Simulation summary

C4H9CdCl3N2O in P21/c, #14; r2SCAN+rVV10; nearest-neighbour bond length d(H–O): 0.98 Å; nearest-neighbour bond length d(N–H): 1.03 Å; nearest-neighbour bond length d(H–C): 1.08 Å; nearest-neighbour bond length d(N–C): 1.34 Å; nearest-neighbour bond length d(H–Cl): 2.12 Å; nearest-neighbour bond length d(Cd–O): 2.38 Å
LaPt2GeSi in P4/nmm, #129; r²SCAN; nearest-neighbour bond length d(Pt–Si): 2.41 Å; nearest-neighbour bond length d(Pt–Ge): 2.55 Å; nearest-neighbour bond length d(La–Ge): 3.28 Å
MnFeSi2O6 in C2/c; r2SCAN+U; nearest-neighbour bond length d(Si–O): 1.61 Å; nearest-neighbour bond length d(Fe–O): 1.96 Å; nearest-neighbour bond length d(Mn–O): 2.13 Å
Ti2BiSe in P21/c; r²SCAN; nearest-neighbour bond length d(Ti–Se): 2.57 Å; nearest-neighbour bond length d(Ti–Bi): 2.78 Å
Ti5Si3N in P63/mcm, #193; r²SCAN; nearest-neighbour bond length d(Ti–N): 2.13 Å; nearest-neighbour bond length d(Ti–Si): 2.58 Å; dNN(Ti–Ti): 2.58 Å
Tl3OBr in P63/mmc, #194; r2SCAN+rVV10; nearest-neighbour bond length d(Tl–O): 2.53 Å; nearest-neighbour bond length d(Tl–Br): 3.49 Å
C28H12F4N4O2S2 in P-1, #2; r2SCAN+rVV10; nearest-neighbour bond length d(C–H): 1.08 Å; nearest-neighbour bond length d(C–N): 1.16 Å; nearest-neighbour bond length d(C–F): 1.33 Å; nearest-neighbour bond length d(C–O): 1.34 Å; dNN(C–C): 1.36 Å; nearest-neighbour bond length d(C–S): 1.73 Å
Cu3Ag in C2/m, #12; r²SCAN; dNN(Cu–Cu): 2.48 Å; nearest-neighbour bond length d(Cu–Ag): 2.67 Å
Ti4AuZnN2 in P-6m2; r²SCAN; nearest-neighbour bond length d(Ti–N): 2.07 Å; nearest-neighbour bond length d(Ti–Zn): 2.80 Å; nearest-neighbour bond length d(Ti–Au): 2.85 Å
BaRhSi2 in Cmcm, #63; r²SCAN; nearest-neighbour bond length d(Rh–Si): 2.44 Å; nearest-neighbour bond length d(Ba–Si): 3.36 Å
C20H20MnN6O10 in P-1; r2SCAN+rVV10; dNN(C–C): 1.36 Å; nearest-neighbour bond length d(Mn–N): 2.16 Å
SrPO3F (strontium monofluorophosphate) in P21/c, #14; r²SCAN; nearest-neighbour bond length d(P–O): 1.51 Å; nearest-neighbour bond length d(P–F): 1.61 Å; nearest-neighbour bond length d(Sr–O): 2.52 Å
CaMg6NiO8 in P4/mmm, #123; r2SCAN+U; nearest-neighbour bond length d(Ni–O): 2.01 Å; nearest-neighbour bond length d(Mg–O): 2.07 Å; nearest-neighbour bond length d(Ca–O): 2.16 Å
LiTlFe2Br8 in C2/m, #12; r2SCAN+U+rVV10; nearest-neighbour bond length d(Fe–Br): 2.34 Å; nearest-neighbour bond length d(Li–Br): 2.65 Å; nearest-neighbour bond length d(Tl–Br): 3.31 Å
Ta2Nb5Pt in I4/mmm, #139; r²SCAN; nearest-neighbour bond length d(Ta–Nb): 2.81 Å; dNN(Nb–Nb): 2.83 Å; nearest-neighbour bond length d(Nb–Pt): 2.83 Å
KBe2ScF8 in C2/m; r²SCAN; nearest-neighbour bond length d(Be–F): 1.47 Å; nearest-neighbour bond length d(Sc–F): 2.00 Å; nearest-neighbour bond length d(K–F): 2.72 Å
LiCa2LaTe4 in P2/m, #10; r2SCAN+rVV10; nearest-neighbour bond length d(Li–Te): 3.10 Å; nearest-neighbour bond length d(Ca–Te): 3.13 Å; nearest-neighbour bond length d(La–Te): 3.17 Å
Ir5B4 in P63/mmc, #194; r²SCAN; dNN(B–B): 2.10 Å; nearest-neighbour bond length d(Ir–B): 2.10 Å
FeAuI4 in I-4, #82; r2SCAN+U+rVV10; nearest-neighbour bond length d(Fe–I): 2.57 Å; nearest-neighbour bond length d(Au–I): 2.76 Å
Tl2AcNp3O12 in C2/m, #12; r2SCAN+U; nearest-neighbour bond length d(Np–O): 1.85 Å; nearest-neighbour bond length d(Tl–O): 2.65 Å; nearest-neighbour bond length d(Ac–O): 2.75 Å
CuFe2Se4 in Fd-3m, #227; r²SCAN; nearest-neighbour bond length d(Cu–Se): 2.36 Å; nearest-neighbour bond length d(Fe–Se): 2.50 Å
Li3SmY2Se6 in C2/m, #12; r²SCAN; nearest-neighbour bond length d(Li–Se): 2.82 Å; nearest-neighbour bond length d(Y–Se): 2.86 Å; nearest-neighbour bond length d(Sm–Se): 2.90 Å
Lu2Pd2In in P4/mbm, #127; r²SCAN; dNN(Pd–Pd): 2.77 Å; nearest-neighbour bond length d(Lu–Pd): 2.80 Å; nearest-neighbour bond length d(Pd–In): 3.00 Å
RbKGa2Cl8 in R-3, #148; r2SCAN+rVV10; nearest-neighbour bond length d(Ga–Cl): 2.18 Å; nearest-neighbour bond length d(K–Cl): 3.14 Å; nearest-neighbour bond length d(Rb–Cl): 3.45 Å
Na2MnPa2Se6 in C2/m, #12; r2SCAN+rVV10; nearest-neighbour bond length d(Mn–Se): 2.73 Å; nearest-neighbour bond length d(Pa–Se): 2.85 Å; nearest-neighbour bond length d(Na–Se): 2.98 Å
TiNiRhIn in F-43m, #216; r²SCAN; nearest-neighbour bond length d(Ni–In): 2.68 Å; nearest-neighbour bond length d(Ti–Ni): 2.68 Å; nearest-neighbour bond length d(Ti–Rh): 2.68 Å
Mg2Ni2H5 in P4/mmm, #123; r²SCAN; nearest-neighbour bond length d(Ni–H): 1.64 Å; nearest-neighbour bond length d(Mg–H): 2.18 Å
Sc2TiIr3 in Cmmm; r²SCAN; nearest-neighbour bond length d(Ti–Ir): 2.63 Å; nearest-neighbour bond length d(Sc–Ir): 2.76 Å
Mg4GaSn5 in P4/mmm; r²SCAN; nearest-neighbour bond length d(Ga–Sn): 3.11 Å; nearest-neighbour bond length d(Mg–Sn): 3.16 Å
Ba3AgIn3 in C2/m, #12; r²SCAN; nearest-neighbour bond length d(Ag–In): 2.91 Å; dNN(In–In): 2.91 Å; nearest-neighbour bond length d(Ba–In): 3.58 Å
LiMgPd2In2 in P-3m1, #164; r²SCAN; nearest-neighbour bond length d(Pd–In): 2.78 Å; nearest-neighbour bond length d(Li–Mg): 2.81 Å
Sr3CaMn2FeO10 in I4mm, #107; r2SCAN+U; nearest-neighbour bond length d(Fe–O): 1.88 Å; nearest-neighbour bond length d(Mn–O): 1.90 Å; nearest-neighbour bond length d(Sr–O): 2.51 Å; nearest-neighbour bond length d(Ca–O): 2.63 Å